Simulation summary

HSE06+D3(BJ) gives the nitrogen vacancy near the interface between hexagonal BN and monolayer WSe2 (1.9 Å into the h-BN from interface 1, at a site bonded to 3 B) (remark: one site in one model; one charge is only metastable; includes a wider rearrangement of the stack; not converged with the cell's size; this method missed its lab check) a vertical charge transition level (-1 → 0, at the charge--1 geometry) above the valence band edge of monolayer WSe2 of 1.99 eV, an E(q = 0, geometry of q = -1) − E(q = 0, relaxed geometry) of 0.25 eV and a 1D configuration coordinate offset ΔQ, charge states 0/-1 of 1.4 amu^½ Å.

PBEsol (partly with r2SCAN force constants) + T-matrix and Boltzmann transport gives a germanium substitutional on zinc in ZnTe (zinc telluride) (neutral point defects, number density 1·10²⁰ cm⁻³) (remark: the same calculation in r2SCAN missed its lab check; from a small supercell, whose images affect the defect strongly) a mode-averaged phonon-defect scattering rate at 0.5 THz with only the interatomic force constants (IFCs) perturbed of 1.9 ns⁻¹, a mode-averaged phonon-defect scattering rate at 1 THz with only the interatomic force constants (IFCs) perturbed of 160 ns⁻¹, a mode-averaged phonon-defect scattering rate at 1.5 THz with only the interatomic force constants (IFCs) perturbed of 52 ns⁻¹ and a mode-averaged phonon-defect scattering rate at 2 THz with only the interatomic force constants (IFCs) perturbed of 38 ns⁻¹.

HISS predicts that Sc on Al's site in α-Al2O3 (R-3c) (net spin 0 μB at charge 0 and 1 μB at charge -1) (remark: this method missed its lab check) has an ε(0/−1) − Ev of 8.20 eV and an Ec − ε(0/−1) of 1.25 eV.

PBEsol on HSE06 geometries predicts that a germanium substitutional on aluminum adjacent to a lithium substitutional on aluminum in AlN (aluminum nitride) (charge +1, spin 1, about C1 symmetry, nucleus: Al with 4 N at 1.86 to 1.89 Å, 1.89 Å from the atom with the most spin) (remark: the ground state is unsure) has a Voronoi spin population of the atom of 0.000 electrons.

rev-vdW-DF2 predicts that SiH4 on Si-terminated TaSi2(10-12) with 7.9 Br atoms per nm² preadsorbed (A = 1.53 nm²) (remark: the layer has a lower arrangement that the search missed; may include a further rebuilding of the surface; a rough estimate, and no saddle; the path's top lies elsewhere) has an energy required to push the molecule through the adsorbed layer, relative to the gas of 1.31 eV.

LC-ωPBE-D3(BJ)/SMD//B3LYP-D4 gives the reaction H2O2 + Sn(OH)3(OSnF2(OH)) → SnF2(OH)(OOH) + Sn(OH)4 in aqueous solution (1 M undissociated species in pure water, implicit solvent only) (remark: checked against only a few measurements) a change in Gibbs energy on reaction at 25 °C of 17.7 kJ/mol.

DFT-r2SCAN predicts that a Ga atom (bonded to 4 O; 2.68 Å from the defect) at an O vacancy holding one H (charge -1; as H on metal; the missing O was bonded to 2 In and 1 Ga; nearest metals In at 1.6 Å, Ga at 1.8 Å, In at 2.5 Å, Ga at 3.1 Å and Ga at 3.3 Å) in amorphous In-Ga mixed oxide with a molar In-to-Ga ratio of 1:2 (remark: such values missed their lab check; a learned potential made the glass; metals trap two of the electrons, and in HSE06 such forms are almost never as stable as charge +1) has a ⁷¹Ga quadrupole coupling C_Q (eQV_zz/h) of -14.5 MHz and a quadrupolar asymmetry parameter ηQ of 0.52.

transition-state theory on rev-vdW-DF2//r2SCAN+rVV10 gives the etch step (*O)SiCl3 + HCl(g) → *OH + SiCl4(g) (HCl breaking the last Si-O back bond; once the site has reacted with 1 HCl) on α-quartz SiO2(0001) with a geminal silanol density of 9.7 nm⁻² (in-plane cell area of 1.44 nm²) (remark: r2SCAN+rVV10 missed its lab check on barriers; a higher saddle may lie on the way) a common logarithm of the rate in s⁻¹ per empty site for crossing the barrier from the gas at 1 Torr and 25 °C of -27.2, a common logarithm of the rate in s⁻¹ per empty site for crossing the barrier from the gas at 1 Torr and 250 °C of -14.7, a common logarithm of the rate in s⁻¹ per empty site for crossing the barrier from the gas at 1 Torr and 600 °C of -7.9, a base-10 logarithm of the first-order rate constant in s⁻¹ for reaction of the adsorbed reactant at 25 °C of -22.5, a base-10 logarithm of the first-order rate constant in s⁻¹ for reaction of the adsorbed reactant at 250 °C of -7.9 and a base-10 logarithm of the first-order rate constant in s⁻¹ for reaction of the adsorbed reactant at 600 °C of -0.2.

r2SCAN+rVV10 predicts that the etch step *OH + *OH → *O + H2O(g) (H2O forming from OH and a neighbouring OH; once the site has reacted with 2 HCl) on pristine IrO2(110) surface (cell area 1.20 nm²) (remark: not checked against measurements; its electronic state is in doubt; the initial surface may have a lower form) has a reverse barrier from the adsorbed products of 1.31 eV.

PBEsol on HSE06 geometries predicts that an iron substitutional on gallium adjacent to a native nitrogen interstitial in GaN (gallium nitride) (charge +2, spin 2, about C1 symmetry, nucleus: Fe with 5 N at 1.93 to 2.04 Å, part of the defect and with the most spin) (remark: may be spin-contaminated) has a Voronoi spin population of the atom of 3.252 electrons.

HSE06 on r2SCAN geometries gives an H atom (neighbours In at 1.78 Å (which has 4 O), In at 2.12 Å (4 O), Zn at 2.19 Å (4 O); nearest O at 2.26 and 2.66 Å) at an O vacancy with one H 2.5 Å away (charge 0; as H on metal; the missing O was bonded to 1 In, 1 Ga and 2 Zn; the metals nearest to the vacant site are Ga at 1.8 Å, Zn at 2.1 Å, In at 2.4 Å, Zn at 2.5 Å and Ga at 3.3 Å) in amorphous In-Ga-Zn oxide (In:Ga:Zn = 1:1:4) (remark: not checked against measurements; a learned potential made the glass; this form is never the stable one in HSE06) a ¹H isotropic hyperfine parameter a of 35.2 MHz, a ¹H A-tensor principal value (smallest by absolute value) of 33.3 MHz, a ¹H A-tensor principal value (middle by absolute value) of 33.6 MHz and a principal value of A(¹H) with the largest magnitude of 38.6 MHz.

DFT-r2SCAN gives a Zn atom (bonded to 4 O; 2.11 Å from the defect) at an O vacancy with one H 4.0 Å away (charge -1; as H on metal; the missing O was bonded to 2 Ga and 2 Zn; the metals nearest to the vacant site are Ga at 1.3 Å, Zn at 1.8 Å, Zn at 2.1 Å, Zn at 3.2 Å and Zn at 3.4 Å) in amorphous Ga-Zn mixed oxide with a molar Ga-to-Zn ratio of 1:1 (remark: such values missed their lab check; a learned potential made the glass; metals trap two of the electrons) a nuclear quadrupole coupling constant C_Q of ⁶⁷Zn of -16.6 MHz and a quadrupolar asymmetry parameter ηQ of 0.57.

PBEsol on HSE06 geometries gives La on Zr's site next to Si on Hf's site in HfZrO4 (Pc) (polar orthorhombic phase, Hf and Zr in alternate (001) planes, charge 0, spin 1/2, about C1 symmetry, nucleus: O with 2 Hf at 2.09 to 2.22 Å, 1 O at 2.19 Å and 1 Zr at 2.20 Å, 2.19 Å from the atom with the most spin) (remark: a lower, rearranged state exists) an isotropic part of the ¹⁷O hyperfine tensor of -45.3 MHz, a ¹⁷O anisotropic hfi parameter (A∥ − a)/2 of -56.1 MHz, a nuclear quadrupole coupling constant of ¹⁷O of -4.30 MHz and a Voronoi spin population of the atom of 0.357 electrons.

r2SCAN with semicore states gives an O atom (bonded to 3 Ga at 1.84 to 1.95 Å) in amorphous In-Ga oxide (In:Ga = 1:5) (defect-free, quenched sample 6) (remark: such values missed their lab check; a learned potential made the glass) a ¹⁷O C_Q of 5.48 MHz.

optB88-vdW on rev-vdW-DF2 geometries predicts that an ordered monolayer of the phosphonic acid C10H6F17O3P (R-PO(OH)2 → RPO3H* + ½ H2, R = 1H,1H,2H,2H-perfluorodecyl) on pristine (111) facet of Rh (molecular coverage 3.22 nm⁻², 2 per periodic cell) (remark: not checked against measurements) has a reaction energy per molecule relative to the uncoated surface and gas-phase molecules (negative = favorable) of -2.56 eV.

RPBE//rev-vdW-DF2 gives SiH4 on tetragonal MoSi2(112), Si-terminated, precovered with (CH3)3CN (2.4 nm⁻²) (A = 1.65 nm²) (remark: the same calculation in rev-vdW-DF2 missed its lab check on clean surfaces) an adsorbate binding energy (negative = attractive) of 0.17 eV.